Simulation summary

Calculations on TaTiAlMo5 in I4mm with optPBE-vdW yield a volume per atom of 16 A^3/atom.
Calculations on ZnSnSe3 in R-3 with GGA-PBEsol yield a volume per atom of 24 A^3/atom.